{"compound": "N-site O at the Σ5 (210)[001] symmetric tilt grain boundary of cubic rock-salt TiN", "system": "substitutional at the most compressed N site, one solute per 0.80 nm²", "method": "r2SCAN", "remark": "not checked against measurements", "segregation energy from a substitutional site in bulk TiN (negative if bound) [eV]": 0.19}